* a free-standing (001) film of 6 cation layers cut from polar orthorhombic (Pca21) HfO2, polar axis c, 1×2 cell, with 3 × (F⁻ added on the positive face and O replaced by F on the negative face) per 52 Å² cell: one-shot HSE06 on r²SCAN+rVV10 orbitals and geometries (remark: not checked against measurements; it may have no barrier to the lower form; only metastable; the k-mesh can miss a band edge) electron affinity (EA) based on the bulk conduction band edge, on the face with negative polarisation charge 2.37 eV
* a free-standing (001) film of 6 cation layers cut from α-PbO2-type (Pbcn) TiO2, indexed on a 4.5 × 5.5 × 4.9 Å cell, 2×1 cell, with 5 H2O taken up on each face per 50 Å² cell: one-shot HSE06 on r²SCAN+rVV10 orbitals and geometries (remark: not checked against measurements; some molecules are loosely bound and turn easily; sensitive to the arrangement of H; one-shot gaps come out too wide in this compound; the k-mesh can miss a band edge) E_ea relative to the bulk conduction-band edge (mean of both sides) 2.75 eV
* freestanding (010)-oriented film of θ-phase Al2O3 (C2/m, 10 cation layers thick), reference cell for hkl: 11.8 × 2.9 × 5.6 Å, adsorbate loading per face: 6 H2O per 64 Å²: one-shot HSE06 on r²SCAN+rVV10 orbitals and geometries (remark: not checked against measurements; sensitive to the arrangement of H; the k-mesh can miss a band edge) E_ea relative to the bulk conduction-band edge (mean of both sides) 0.06 eV
* free-standing (101) slab of tetragonal (P42/nmc) Hf0.5Zr0.5O2 with 8 cation layers, top and bottom each with 4 replacement(s) of one O by 2 F per 45 Å² cell, alternating atomic layers of Hf and Zr, (hkl) in the 3.6 × 3.6 × 5.2 Å setting: r²SCAN+rVV10 (remark: not checked against measurements; it may have no barrier to the lower form; only metastable; the k-mesh can miss a band edge) electron affinity of the surface with the higher vacuum level 4.01 eV, electron affinity (EA) on the lower-vacuum-level side 3.91 eV, theoretical electronic band gap (counting any surface states) 4.3 eV
* a free-standing (110) film of 6 cation layers cut from rutile (P42/mnm) TiO2, 2×1 cell, bare, doped with 2 Lu for Ti and 1 O vacancy per 38 Å² cell, dopants in the outermost cation layer: one-shot HSE06 on r²SCAN+rVV10 orbitals and geometries (remark: not checked against measurements; one-shot gaps come out too wide in this compound; the k-mesh can miss a band edge; 4f levels left out) electron affinity of the surface near the dopants 3.85 eV, depth of the conduction band minimum below the vacuum level of the far face 4.40 eV, theoretical electronic band gap (counting any surface states) 3.9 eV